Calculated properties

[ωB97M-V//ωB97X-D3(BJ)] gas-phase ion-pair formation e⁻ + MoCpH2 → MoH2⁺ (rearranged) + Cp⁻ + e⁻ (remark: not checked against measurements): thermochemical threshold energy at 0 K = 8.71 eV
[RPBE//rev-vdW-DF2] scission of IrI3* into IrI2* and I* on the (011) face of IrSi terminated by Si (axes b < a < c) (remark: this method puts whole depositions too far uphill): reaction energy (each species adsorbed separately) = -0.55 eV
[PBEsol ΔSCF on r2SCAN+rVV10 geometries] MgO(111) (hydroxylated, bridging OH: 13.1 nm⁻²), C atom (in CH3O3S; bonded to 3 H and S) of the adsorbed product of the step OH* + MeSO3H → O3SMe* + H2O, coverage 1.09 × 10¹⁴ cm⁻² (remark: not checked against measurements; the product may have lower forms): core-level C 1s binding-energy shift (relative to C bonded to 3 H and S in gaseous MeSO3H) = -3.07 eV
[RPBE//rev-vdW-DF2] tricobalt boride (space group Pnma, No. 62) (remark: not checked against measurements): formation energy = -0.17 eV per atom
[PBE0-D3(BJ)//ωB97X-D3(BJ)] gaseous RuF6, name: ruthenium hexafluoride (remark: not checked against measurements; a ground state's spin is unsure; the ion may have a lower form): adiabatic ionization energy = 13.71 eV
[ωB97M-V//r2SCAN+rVV10] Si(111) covered by 1 ML H (one per top Si atom), etch step (*Si)2SiF2 + HCl(g) → (*Si)SiClF2 + *SiH (HCl breaking the Si-Si back bond; once the site has reacted with 1 HF), in-plane supercell area: 1.15 nm2 (remark: r2SCAN+rVV10 missed its lab check on barriers): activation barrier (from the adsorbed state) = 1.74 eV, transition-state energy (relative to the separated reactants) = 1.54 eV, reverse barrier = 2.34 eV
[r2SCAN+rVV10] polar orthorhombic (Pca21) ZrO2 with Ge on 6.25% of the cation sites, (001) film at +2% biaxial strain, one quasi-random Zr30Ge2O64 cell, uniform polarization reversal with oxygen crossing the cation planes, through Pbcm: mean travel of the anions relative to the cations = 0.850 Å, effective charge of an anion over its travel = -2.07 e
[r2SCAN on rescaled PBEsol geometries] cobalt monoaluminide (space group Pm-3m, No. 221), isolated 0.4 nm thick (110) slab, number of atomic layers N = 2 (remark: functionals differ widely on its moments): largest atomic magnetic moment = 1.33 μB, lowest atomic magnetic moment (negative if opposed to the largest) = -0.03 μB, net sum of the atomic magnetic moments (per 4-atom cell) = 2.60 μB
[transition-state theory on rev-vdW-DF2//r2SCAN+rVV10] amorphous HfO2 surface bearing 6.7 OH groups per nm², reaction HfCl4 → HfCl3* + Cl* at a full inhibitor layer of butanethiol (bound by BuSH + OH* → C4H9S* + H2O; 3.3 per nm²), A = 1.19 nm², P = 10 Pa (remark: not checked against measurements; an unconfirmed saddle; one patch of a glass that a learned potential made; the product can fall back, so it assumes a further step that takes 1 s; with estimated vibrations): log10 of the net rate per site in s⁻¹, ignoring competing reactions (150 °C) = -8.6, log10 of the net rate per site in s⁻¹, ignoring competing reactions (250 °C) = -9.1, log10 of the net rate per site in s⁻¹, ignoring competing reactions (350 °C) = -9.8
[HSE06-D3//r2SCAN+rVV10] BuPO3H2 adsorbed on bare monoclinic WO3(001), coverage 0.92 per nm², intact (remark: not checked against measurements): adsorption energy (negative if bound) = -2.37 eV
[ωB97M-V/SMD//B3LYP-D4] Ge–Ge bond-breaking reaction between HF2⁻ and GeH(SiH3)2-GeH3, a cluster model for SiGe, in water, microsolvated by 3 additional H2O, c(etchant) = 1 mol/L, direct path without an adduct (remark: this method missed its lab check): Gibbs energy of the reactant complex relative to the separated reactants (25 °C) = 28.3 kJ/mol, Gibbs energy of the first transition state relative to the separated reactants (Ge-F forms and Ge-Ge breaks, 25 °C) = 161.5 kJ/mol, Gibbs energy of the intermediate relative to the separated reactants (with the bond broken and a new group on the center, 25 °C) = 148.3 kJ/mol, Gibbs energy of the product complex relative to the separated reactants (25 °C) = 40.1 kJ/mol
[r2SCAN-D4//ωB97X-D3(BJ)] gas-phase dissociative ionization e⁻ + SiMe4 → SiMe3 + CH3⁺ + 2 e⁻ (remark: not checked against measurements): thermochemical threshold energy at 0 K = 13.77 eV